HSE06 with spin-orbit coupling predicts that triclinic YBiB15C11N15H26Te3 (space group P1, #1) has a band gap with spin-orbit coupling in HSE06 of 0.39 eV, a spin splitting at the valence edge in HSE06 of 0.000 meV, a linear coefficient of the valence edge's spin splitting in HSE06 of 0.05 eV Å, a share of Rashba's pattern in the valence edge's spins in HSE06 of 0.00 %, a spin splitting at the conduction edge in HSE06 of 140 meV and a linear coefficient of the conduction edge's spin splitting in HSE06 of 1.87 eV Å.